Simulation summary

Compound	Symmetry	Functional	Result
Mg-Hf compound Mg<sub>3</sub>Hf<sub>2</sub>	R-3m, No. 166	r²SCAN	ε<sub>1</sub> at 633 nm -17; ε<sub>2</sub> at 633 nm 27
La-Co-Ir compound La<sub>2</sub>CoIr	Amm2, No. 38	r²SCAN	relative change in magnetic moment per unit volumetric strain, (dM/M)/(dV/V) 1.09; incompressibility K 56.6 GPa
Sc<sub>10</sub>C<sub>3</sub>Bi<sub>4</sub>	I4/mmm, No. 139	r²SCAN	bulk modulus B 87 GPa
lanthanum titanium oxide La<sub>5</sub>Ti<sub>5</sub>O<sub>17</sub>	Pnnm, No. 58	r2SCAN+U	average atomic basin volume of lanthanum from Bader analysis 17.9 Å³; average atomic basin volume of titanium from Bader analysis 6.9 Å³; average atomic basin volume of oxygen from Bader analysis 12.8 Å³
magnesium platinum scandium oxide MgPtSc<sub>2</sub>O<sub>6</sub>	R-3, No. 148	r²SCAN	average atomic basin volume of magnesium from Bader analysis 4.6 Å³; average atomic basin volume of platinum from Bader analysis 12.6 Å³; average atomic basin volume of scandium from Bader analysis 9.0 Å³; average atomic basin volume of oxygen from Bader analysis 13.1 Å³
manganese telluride Mn<sub>2</sub>Te<sub>3</sub>	P2<sub>1</sub>/m, No. 11	r²SCAN	calculated band-gap energy 0.00 eV
C<sub>16</sub>H<sub>12</sub>N<sub>6</sub>O<sub>2</sub>	P2<sub>1</sub>/c, No. 14	r2SCAN+rVV10	average electron effective mass 2.00 mₑ
Ba2In7Ga	P-4m2	r²SCAN	resistivity–mean free path product along the worst axis 48.9 ×10⁻¹⁶ Ω m²
RbMg(CO<sub>3</sub>)<sub>2</sub>	C2/c, No. 15	r²SCAN	ħω_p 0.25 eV; Fermi-surface rms average of v<sub>F</sub> 0.68 ×10⁵ m/s; λ × ρ<sub>0</sub> 614 ×10⁻¹⁶ Ω m²; plasma frequency along the direction where it is lowest 0.13 eV; max. plasma freq. 0.29 eV; product of bulk resistivity and mean free path (ρ<sub>0λ</sub>) along the optimal axis 462 ×10⁻¹⁶ Ω m²
Rb2PmPuO6	Fm-3m	r²SCAN	electron density-of-states effective mass 18 mₑ; N<sub>C</sub> (300 K) 1.9e+21 per cm³; ΔE to next CB (same spin) 0.00 eV; hole effective mass 4.6 mₑ; m<sub>h</sub>* (DOS) 28 mₑ; valence band effective density of states N<sub>v</sub> at 300 K 3.6e+21 per cm³
Sr-Pt-Ag-Zn compound Sr<sub>2</sub>Pt<sub>3</sub>AgZn<sub>4</sub>	P-4m2, No. 115	r²SCAN	Bader partial charge averaged over Sr sites 1.44 e; Bader partial charge averaged over Pt sites -1.25 e; Bader partial charge averaged over Ag sites -0.27 e; Bader partial charge averaged over Zn sites 0.29 e
scandium cobalt silicide ScCo<sub>3</sub>Si<sub>2</sub>	C2/m, No. 12	r²SCAN	DOS at the Fermi level 0.42 per eV per atom
C<sub>13</sub>H<sub>12</sub>O<sub>6</sub>	P2<sub>1</sub>, No. 4	r2SCAN+rVV10	electron density-of-states effective mass 16 mₑ; N<sub>C</sub> (300 K) 1.6e+21 per cm³; energy separation between the two lowest conduction bands 0.00 eV; hole effective mass 4.2 mₑ; m<sub>h</sub>* (DOS) 7.0 mₑ; valence band effective density of states N<sub>v</sub> at 300 K 4.6e+20 per cm³
calcium bismuth oxide CaBi<sub>2</sub>O<sub>4</sub>	Imma, No. 74	r²SCAN	distance to the convex hull 119 meV atom⁻¹; cohesion energy 4.33 eV/atom; ρ<sub>calc</sub> 7.30 g cm⁻³; formation energy with SOC -1.625 eV/atom
NaLi2NpCl6	R3	r2SCAN+U	magnitude of m<sub>s</sub>(Np) with SOC 3.57 Bohr magnetons; net spin moment with SOC 3.88 μB per formula unit
C<sub>12</sub>H<sub>10</sub>O<sub>2</sub>	P2<sub>1</sub>/c, No. 14	r2SCAN+rVV10	electron mass in a direction 18° away from the perpendicular to the b–c plane 1.1 mₑ; b-axis electron effective mass 4.1 mₑ; conduction-band effective mass at 18° from the c axis 25 mₑ